Calculated properties

CrTiO₄(SO₄) [P1, triclinic] | r2SCAN | ∂Eg/∂p 44.8 meV/GPa | computed slope of Eg versus the natural logarithm of volume -1.52 eV | computed direct band gap deformation potential ∂Eg,dir/∂ln V -1.48 eV | hydrostatic bulk modulus 33.9 GPa